Calculated properties

Within transition-state theory on HSE06-D3(BJ)//r2SCAN+rVV10, the reaction SiCl4(g) → SiCl3* + Cl* (dissociative adsorption) at the two atoms of one dimer (bare Ge and bare Ge) on otherwise Cl-terminated Ge(001)-(2×1) (A = 2.56 nm² per surface cell) (remark: r2SCAN+rVV10 missed its lab check on barriers) is found to have a decadic logarithm of the rate per available site in 1/s, from the gas phase over the barrier, at 1 Torr and 300 °C of -0.6, a decadic logarithm of the rate per available site in 1/s, from the gas phase over the barrier, at 1 Torr and 400 °C of -0.3, a decadic logarithm of the rate per available site in 1/s, from the gas phase over the barrier, at 1 Torr and 500 °C of -0.1, a log10[k(300 °C)/s⁻¹], starting from the adsorbed state of 4.2, a log10[k(400 °C)/s⁻¹], starting from the adsorbed state of 5.3 and a log10[k(500 °C)/s⁻¹], starting from the adsorbed state of 6.2.
Within transition-state theory on RPBE//r2SCAN+rVV10, the reaction N-SiH(NMe2)2* + N → N-SiH(NMe2)(NMeCH2)* + NH (hydrogen abstraction by a radical; following N-H* + SiH(NMe2)3 → N-SiH(NMe2)2* + HNMe2; the grafted Si is bonded to one NH of the surface) on β-Si$_{3}$N$_{4}$(0001) with respective NH$_{2}$ and NH surface densities of 6.0 and 6.0 nm⁻² (in-plane supercell area of 1.50 nm²) (remark: not checked against measurements) is found to have a decadic logarithm of the rate of passage over the barrier (s⁻¹ per empty site) starting from gas at 1 Torr and 100 °C of 0.7, a decadic logarithm of the rate of passage over the barrier (s⁻¹ per empty site) starting from gas at 1 Torr and 200 °C of 1.6, a decadic logarithm of the rate of passage over the barrier (s⁻¹ per empty site) starting from gas at 1 Torr and 300 °C of 2.2 and a decadic logarithm of the rate of passage over the barrier (s⁻¹ per empty site) starting from gas at 1 Torr and 400 °C of 2.6.
The reaction O-Ge(OEt)3* + H2O → O-Ge(OH)(OEt)2* + EtOH (co-reactant's ligand exchange; following O-H* + Ge(OEt)4 → O-Ge(OEt)3* + EtOH; the grafted Ge is bonded to one O of the surface) on α-cristobalite SiO$_{2}$(101) surface with 4.9 single silanol groups/nm² (in-plane supercell area of 1.63 nm²) was studied in transition-state theory on HSE06-D3(BJ)//r2SCAN+rVV10 (remark: r2SCAN+rVV10 missed its lab check on barriers; a higher saddle may lie on the way; the products lie above the transition state), where its decadic logarithm of the rate of passage over the barrier (s⁻¹ per empty site) starting from gas at 1 Torr and 100 °C equals -2.5, its decadic logarithm of the rate of passage over the barrier (s⁻¹ per empty site) starting from gas at 1 Torr and 200 °C equals -1.9, its decadic logarithm of the rate of passage over the barrier (s⁻¹ per empty site) starting from gas at 1 Torr and 300 °C equals -1.4, its decadic logarithm of the rate of passage over the barrier (s⁻¹ per empty site) starting from gas at 1 Torr and 400 °C equals -1.1, its base-10 log of the elementary-step rate constant, in s⁻¹, from the adsorbed initial state at 100 °C equals -0.4 and its base-10 log of the elementary-step rate constant, in s⁻¹, from the adsorbed initial state at 200 °C equals 2.1.
The reaction O-H* + ZnEt2 → O-ZnEt* + C2H6 (first ligand exchange) on Si$_{0.5}$Ge$_{0.5}$(100), with OH on each dimer's Si and H on its Ge, on alternate sides of the row (A = 1.22 nm² per surface cell) was studied in transition-state theory on HSE06-D3(BJ)//r2SCAN+rVV10 (remark: r2SCAN+rVV10 missed its lab check on barriers; one random arrangement of the alloy), where its decadic logarithm of the rate per available site in 1/s, from the gas phase over the barrier, at 1 Torr and 100 °C equals 0.3, its decadic logarithm of the rate per available site in 1/s, from the gas phase over the barrier, at 1 Torr and 200 °C equals 0.2, its decadic logarithm of the rate per available site in 1/s, from the gas phase over the barrier, at 1 Torr and 300 °C equals 0.2, its decadic logarithm of the rate per available site in 1/s, from the gas phase over the barrier, at 1 Torr and 400 °C equals 0.1, its log10[k(100 °C)/s⁻¹], starting from the adsorbed state equals 2.7 and its log10[k(200 °C)/s⁻¹], starting from the adsorbed state equals 4.8.
The reaction O-ZrCl3* + H2O → O-ZrCl2(OH)* + HCl (co-reactant's ligand exchange; following O-H* + ZrCl4 → O-ZrCl3* + HCl; the grafted Zr is bonded to one O and one OH of the surface) on HfO$_{2}$ (amorphous, OH coverage 6.7 nm⁻²) (in-plane supercell area of 1.19 nm²) was studied in transition-state theory on rev-vdW-DF2//r2SCAN+rVV10 (remark: r2SCAN+rVV10 missed its lab check on barriers; a higher saddle may lie on the way; one patch of a glass that a learned potential made; the barrier may be largely the molecule's release from another site; the products lie above the transition state; the saddle may be that of another motion), where its decadic logarithm of the rate of passage over the barrier (s⁻¹ per empty site) starting from gas at 1 Torr and 200 °C equals 3.5, its decadic logarithm of the rate of passage over the barrier (s⁻¹ per empty site) starting from gas at 1 Torr and 300 °C equals 3.7, its decadic logarithm of the rate of passage over the barrier (s⁻¹ per empty site) starting from gas at 1 Torr and 400 °C equals 3.9, its base-10 log of the elementary-step rate constant, in s⁻¹, from the adsorbed initial state at 100 °C equals 2.1, its base-10 log of the elementary-step rate constant, in s⁻¹, from the adsorbed initial state at 200 °C equals 5.0 and its base-10 log of the elementary-step rate constant, in s⁻¹, from the adsorbed initial state at 300 °C equals 6.9.
Within transition-state theory on rev-vdW-DF2//r2SCAN+rVV10, the etch step CH2F2(g) → CH2F (on 1 Ni and 1 O) + F (on 1 Ni) (CH2F2 breaking its C-F bond) on bare NiO(100) (1.38 nm² cell) (remark: not checked against measurements; a lower path may exist; no Hubbard U) is found to have a log10 of the rate in s⁻¹ at which a free site reacts over the barrier with the gas at 1 Torr, 25 °C of -26.2, a log10 of the rate in s⁻¹ at which a free site reacts over the barrier with the gas at 1 Torr, 250 °C of -14.1, a log10 of the rate in s⁻¹ at which a free site reacts over the barrier with the gas at 1 Torr, 600 °C of -7.4, a log10 of the kinetic constant in s⁻¹ for the adsorbed molecule passing over the barrier at 25 °C of -19.3, a log10 of the kinetic constant in s⁻¹ for the adsorbed molecule passing over the barrier at 250 °C of -5.5 and a log10 of the kinetic constant in s⁻¹ for the adsorbed molecule passing over the barrier at 600 °C of 1.9.
Within transition-state theory on RPBE//r2SCAN+rVV10, the reaction O-H* + InMe3 → O-InMe2* + CH4 (first ligand exchange) on hydroxylated monoclinic ZrO2(-111), with 2.3 terminal OH, 2.3 bridging OH and 2.3 H2O per nm² (1.33 nm² cell) (remark: r2SCAN+rVV10 missed its lab check on barriers) is found to have a decadic logarithm of the rate per available site in 1/s, from the gas phase over the barrier, at 1 Torr and 100 °C of -11.3, a decadic logarithm of the rate per available site in 1/s, from the gas phase over the barrier, at 1 Torr and 200 °C of -9.1, a decadic logarithm of the rate per available site in 1/s, from the gas phase over the barrier, at 1 Torr and 300 °C of -7.6 and a decadic logarithm of the rate per available site in 1/s, from the gas phase over the barrier, at 1 Torr and 400 °C of -6.5.
Within transition-state theory on rev-vdW-DF2//r2SCAN+rVV10, the etch step CHF3(g) → CF2 (near the surface, with no covalent bond to it) + F (on 2 Ga) + H (on 1 O) (CHF3 breaking its C-F bond) on pristine (010) facet of β-phase Ga$_{2}$O$_{3}$ (simulation cell of 1.37 nm²) (remark: not checked against measurements; other bonds change too; the surface is metastable, as it has a lower form) is found to have a log base 10 of the number of barrier crossings per second per open site from the gas at 25 °C and 1 Torr of -0.8, a log base 10 of the number of barrier crossings per second per open site from the gas at 250 °C and 1 Torr of 0.2, a log base 10 of the number of barrier crossings per second per open site from the gas at 600 °C and 1 Torr of 1.1, a log base 10 of the per-second reaction rate constant of the adsorbed species at 25 °C of 2.4, a log base 10 of the per-second reaction rate constant of the adsorbed species at 250 °C of 6.8 and a log base 10 of the per-second reaction rate constant of the adsorbed species at 600 °C of 9.1.
Within transition-state theory on ωB97M-V//r2SCAN+rVV10, the reaction AsH3(g) + Cl* → AsH2* + HCl(g) (exchange with a surface group; the molecule's H atom bonds to the surface group's Cl atom, and the rest of the molecule stays on the surface) at a surface In atom on otherwise clean InP(110) (a neighbouring P bears H, 1.47 nm² cell) (remark: not checked against measurements; the barrier may be largely the molecule's release from another site; the products lie above the transition state; the saddle may be that of another motion) is found to have a decadic logarithm of the rate per available site in 1/s, from the gas phase over the barrier, at 1 Torr and 400 °C of -0.6, a decadic logarithm of the rate per available site in 1/s, from the gas phase over the barrier, at 1 Torr and 550 °C of 0.1, a decadic logarithm of the rate per available site in 1/s, from the gas phase over the barrier, at 1 Torr and 700 °C of 0.6, a log10[k(400 °C)/s⁻¹], starting from the adsorbed state of 3.6, a log10[k(550 °C)/s⁻¹], starting from the adsorbed state of 5.3 and a log10[k(700 °C)/s⁻¹], starting from the adsorbed state of 6.5.
The etch step (*Si)2(*SiH)Si• + IF5(g) → (*Si)2(*SiH)SiF + IF4(g) (the dangling bond taking F from IF5) on Si(100)-2×1 with the dangling bond of every dimer atom saturated by one H (simulation cell of 1.18 nm²) was studied in transition-state theory on HSE06-D3(BJ)//r2SCAN+rVV10 with a ωB97M-V cluster correction (remark: r2SCAN+rVV10 missed its lab check on barriers; semilocal DFT tends to lower or remove radicals' barriers), where its log base 10 of the number of barrier crossings per second per open site from the gas at 25 °C and 1 Torr equals 0.8, its log base 10 of the number of barrier crossings per second per open site from the gas at 250 °C and 1 Torr equals 1.4, its log base 10 of the number of barrier crossings per second per open site from the gas at 600 °C and 1 Torr equals 2.0, its log base 10 of the per-second reaction rate constant of the adsorbed species at 25 °C equals 6.7, its log base 10 of the per-second reaction rate constant of the adsorbed species at 250 °C equals 9.5 and its log base 10 of the per-second reaction rate constant of the adsorbed species at 600 °C equals 11.1.
The ligand transfer Cl* + Zn(C2H5)2 → C2H5* + ZnCl(C2H5), which hands C2H5 to a top La atom (originally bonded to 8 Cl) on LaCl$_{3}$(10-10) facet (surface area of 1.96 nm² per cell) was studied in transition-state theory on rev-vdW-DF2//r2SCAN+rVV10 (remark: r2SCAN+rVV10 missed its lab check on barriers; a lower path may exist; the products lie above the transition state), where its log10 of the rate in s⁻¹ at which a free site reacts over the barrier with the gas at 1 Torr, 150 °C equals -6.9, its log10 of the rate in s⁻¹ at which a free site reacts over the barrier with the gas at 1 Torr, 250 °C equals -5.5, its log10 of the rate in s⁻¹ at which a free site reacts over the barrier with the gas at 1 Torr, 350 °C equals -4.4, its log10 of the kinetic constant in s⁻¹ for the adsorbed molecule passing over the barrier at 150 °C equals -2.2, its log10 of the kinetic constant in s⁻¹ for the adsorbed molecule passing over the barrier at 250 °C equals 0.8 and its log10 of the kinetic constant in s⁻¹ for the adsorbed molecule passing over the barrier at 350 °C equals 2.8.
The reaction O-H* + Si2H6 → O-SiH3* + SiH4 (first ligand exchange) on amorphous InGaZnO4 with 6.9 OH per nm² (1.16 nm² cell) was studied in transition-state theory on r2SCAN+rVV10 (remark: this method missed its lab check on barriers; one patch of a glass that a learned potential made), where its decadic logarithm of the rate of passage over the barrier (s⁻¹ per empty site) starting from gas at 1 Torr and 100 °C equals -5.9, its decadic logarithm of the rate of passage over the barrier (s⁻¹ per empty site) starting from gas at 1 Torr and 200 °C equals -4.4, its decadic logarithm of the rate of passage over the barrier (s⁻¹ per empty site) starting from gas at 1 Torr and 300 °C equals -3.4, its decadic logarithm of the rate of passage over the barrier (s⁻¹ per empty site) starting from gas at 1 Torr and 400 °C equals -2.7, its base-10 log of the elementary-step rate constant, in s⁻¹, from the adsorbed initial state at 100 °C equals -1.6 and its base-10 log of the elementary-step rate constant, in s⁻¹, from the adsorbed initial state at 200 °C equals 1.3.
Within transition-state theory on r2SCAN+rVV10, the ligand transfer O* + SOBr2 → O-SOBr* + Br*, which hands Br to a top Mo atom (originally bonded to 6 O) on bare α-MoO3(010) (1.29 nm² cell) (remark: not checked against measurements; a higher saddle may lie on the way; a lower path may exist; the slab may be too thin) is found to have a log10 of the rate in s⁻¹ at which a free site reacts over the barrier with the gas at 1 Torr, 150 °C of -15.5, a log10 of the rate in s⁻¹ at which a free site reacts over the barrier with the gas at 1 Torr, 250 °C of -12.5, a log10 of the rate in s⁻¹ at which a free site reacts over the barrier with the gas at 1 Torr, 350 °C of -10.5, a log10 of the kinetic constant in s⁻¹ for the adsorbed molecule passing over the barrier at 150 °C of -7.3, a log10 of the kinetic constant in s⁻¹ for the adsorbed molecule passing over the barrier at 250 °C of -3.6 and a log10 of the kinetic constant in s⁻¹ for the adsorbed molecule passing over the barrier at 350 °C of -1.1.
Within transition-state theory on rev-vdW-DF2//r2SCAN+rVV10, the ligand transfer F* + BF2Cl → Cl* + BF3, which hands Cl to a top Hf atom (originally bonded to 6 F) on HfF$_{4}$(100) facet (surface area of 1.52 nm² per cell) (remark: r2SCAN+rVV10 missed its lab check on barriers; the products lie above the transition state) is found to have a log10 of the rate in s⁻¹ at which a free site reacts over the barrier with the gas at 1 Torr, 150 °C of 4.7, a log10 of the rate in s⁻¹ at which a free site reacts over the barrier with the gas at 1 Torr, 250 °C of 4.0 and a log10 of the rate in s⁻¹ at which a free site reacts over the barrier with the gas at 1 Torr, 350 °C of 3.4.
Within transition-state theory on r2SCAN+rVV10, the reaction H(g) + SiH2Cl* → SiH2* + HCl(g) (abstraction by a radical) at a surface C atom on otherwise H-covered diamond(001)-2×1 (with an H-terminated C neighbour, 1.01 nm² supercell) (remark: this method missed its lab check on barriers) is found to have a decadic logarithm of the rate per available site in 1/s, from the gas phase over the barrier, at 1 Torr and 700 °C of 3.0, a decadic logarithm of the rate per available site in 1/s, from the gas phase over the barrier, at 1 Torr and 900 °C of 3.4 and a decadic logarithm of the rate per available site in 1/s, from the gas phase over the barrier, at 1 Torr and 1100 °C of 3.8.
The ligand transfer F* + SiHCl(CH3)2 → H* + SiFCl(CH3)2, which hands H to a top Al atom (originally bonded to 2 O and 2 F) on fluorinated α-Al2O3(0001), with 10.2 F per nm² (1.37 nm² cell) was studied in transition-state theory on ωB97M-V//r2SCAN+rVV10 (remark: r2SCAN+rVV10 missed its lab check on barriers; the starting site has a lower form), where its log10 of the rate in s⁻¹ at which a free site reacts over the barrier with the gas at 1 Torr, 150 °C equals -3.9, its log10 of the rate in s⁻¹ at which a free site reacts over the barrier with the gas at 1 Torr, 250 °C equals -3.1, its log10 of the rate in s⁻¹ at which a free site reacts over the barrier with the gas at 1 Torr, 350 °C equals -2.6, its log10 of the kinetic constant in s⁻¹ for the adsorbed molecule passing over the barrier at 150 °C equals 2.4, its log10 of the kinetic constant in s⁻¹ for the adsorbed molecule passing over the barrier at 250 °C equals 4.1 and its log10 of the kinetic constant in s⁻¹ for the adsorbed molecule passing over the barrier at 350 °C equals 5.3.
Within transition-state theory on RPBE//r2SCAN+rVV10, the reaction SiH2(g) + CH3* → CH2(SiH3)* (insertion in a surface bond) at a surface Si atom on otherwise H-covered 3C-SiC(001)-2×1 (a neighbouring Si bears H, 1.52 nm² cell) (remark: not checked against measurements; a structure isn't fully relaxed) is found to have a decadic logarithm of the rate per available site in 1/s, from the gas phase over the barrier, at 1 Torr and 1100 °C of -0.1, a decadic logarithm of the rate per available site in 1/s, from the gas phase over the barrier, at 1 Torr and 1350 °C of 0.4 and a decadic logarithm of the rate per available site in 1/s, from the gas phase over the barrier, at 1 Torr and 1600 °C of 0.8.
Within transition-state theory on RPBE//r2SCAN+rVV10, the reaction CBr4(g) → CBr3* + Br* (dissociative adsorption; CBr3 goes to the As atom and Br to the Ga atom) at two top atoms that face each other across a trough (bare Ga and bare As) on bare GaAs(110) (A = 1.35 nm² per surface cell) (remark: r2SCAN+rVV10 missed its lab check on barriers; a spin crossing wasn't calculated) is found to have a decadic logarithm of the rate per available site in 1/s, from the gas phase over the barrier, at 1 Torr and 400 °C of -4.0, a decadic logarithm of the rate per available site in 1/s, from the gas phase over the barrier, at 1 Torr and 550 °C of -2.9 and a decadic logarithm of the rate per available site in 1/s, from the gas phase over the barrier, at 1 Torr and 700 °C of -2.1.
Within transition-state theory on rev-vdW-DF2//r2SCAN+rVV10, the reaction O-ZnEt* + H2O → O-Zn(OH)* + C2H6 (co-reactant's ligand exchange; following O-H* + ZnEt2 → O-ZnEt* + C2H6; the grafted Zn is bonded to one O and one OH of the surface) on rutile SnO$_{2}$(110), hydroxylated with 4.7 terminal OH/nm² and 4.7 bridging OH/nm² (A = 1.29 nm² per surface cell) (remark: r2SCAN+rVV10 missed its lab check on barriers; a lower path may exist; sensitive to the slab's thickness) is found to have a decadic logarithm of the rate per available site in 1/s, from the gas phase over the barrier, at 1 Torr and 100 °C of -3.6, a decadic logarithm of the rate per available site in 1/s, from the gas phase over the barrier, at 1 Torr and 200 °C of -2.6, a decadic logarithm of the rate per available site in 1/s, from the gas phase over the barrier, at 1 Torr and 300 °C of -2.0, a decadic logarithm of the rate per available site in 1/s, from the gas phase over the barrier, at 1 Torr and 400 °C of -1.5, a log10[k(100 °C)/s⁻¹], starting from the adsorbed state of -1.3 and a log10[k(200 °C)/s⁻¹], starting from the adsorbed state of 1.6.
The reaction C3H8(g) → CH(CH3)2* + H* (dissociative adsorption; CH(CH3)2 goes to the Ga atom and H to the N atom) at two top atoms that face each other across a trough (bare Ga and bare N) on bare GaN(10-10) (A = 1.32 nm² per surface cell) was studied in transition-state theory on RPBE//r2SCAN+rVV10 (remark: r2SCAN+rVV10 missed its lab check on barriers), where its decadic logarithm of the rate per available site in 1/s, from the gas phase over the barrier, at 1 Torr and 700 °C equals -4.6, its decadic logarithm of the rate per available site in 1/s, from the gas phase over the barrier, at 1 Torr and 900 °C equals -3.4 and its decadic logarithm of the rate per available site in 1/s, from the gas phase over the barrier, at 1 Torr and 1100 °C equals -2.6.
Within transition-state theory on r2SCAN+rVV10, the reaction N2H4 → NHNH2* + H* (dissociative adsorption) on bare InAs(110) surface (A = 1.57 nm² per surface cell) (remark: this method missed its lab check on barriers) is found to have a decadic logarithm of the rate per available site in 1/s, from the gas phase over the barrier, at 1 Torr and 300 °C of -4.2, a decadic logarithm of the rate per available site in 1/s, from the gas phase over the barrier, at 1 Torr and 400 °C of -3.4, a log10[k(100 °C)/s⁻¹], starting from the adsorbed state of -11.9, a log10[k(200 °C)/s⁻¹], starting from the adsorbed state of -6.9, a log10[k(300 °C)/s⁻¹], starting from the adsorbed state of -3.7 and a log10[k(400 °C)/s⁻¹], starting from the adsorbed state of -1.3.
The reaction Si2H6(g) + H* → SiH3* + SiH4(g) (exchange with a surface group; the molecule's Si atom bonds to the surface group's H atom, and the rest of the molecule stays on the surface) at a surface P atom on (001)-oriented GaP (2×2 surface, H-covered) (H:dimer ratio 1:1, 1.18 nm² cell) was studied in transition-state theory on r2SCAN+rVV10 (remark: not checked against measurements), where its decadic logarithm of the rate of passage over the barrier (s⁻¹ per empty site) starting from gas at 1 Torr and 400 °C equals -7.0, its decadic logarithm of the rate of passage over the barrier (s⁻¹ per empty site) starting from gas at 1 Torr and 550 °C equals -5.1, its decadic logarithm of the rate of passage over the barrier (s⁻¹ per empty site) starting from gas at 1 Torr and 700 °C equals -3.8, its base-10 log of the elementary-step rate constant, in s⁻¹, from the adsorbed initial state at 400 °C equals 0.2, its base-10 log of the elementary-step rate constant, in s⁻¹, from the adsorbed initial state at 550 °C equals 2.6 and its base-10 log of the elementary-step rate constant, in s⁻¹, from the adsorbed initial state at 700 °C equals 4.2.
Within transition-state theory on HSE06-D3(BJ)//r2SCAN+rVV10, the ligand transfer F* + Ga(CH3)3 → CH3* + GaF(CH3)2, which hands CH3 to a top Zr atom (originally bonded to 6 F) on β-ZrF$_{4}$ (100) facet (surface area of 1.54 nm² per cell) (remark: r2SCAN+rVV10 missed its lab check on barriers; a higher saddle may lie on the way; a lower path may exist; the products lie above the transition state) is found to have a log10 of the rate in s⁻¹ at which a free site reacts over the barrier with the gas at 1 Torr, 250 °C of 4.4, a log10 of the rate in s⁻¹ at which a free site reacts over the barrier with the gas at 1 Torr, 350 °C of 3.5, a log10 of the kinetic constant in s⁻¹ for the adsorbed molecule passing over the barrier at 150 °C of 10.6, a log10 of the kinetic constant in s⁻¹ for the adsorbed molecule passing over the barrier at 250 °C of 10.9 and a log10 of the kinetic constant in s⁻¹ for the adsorbed molecule passing over the barrier at 350 °C of 11.1.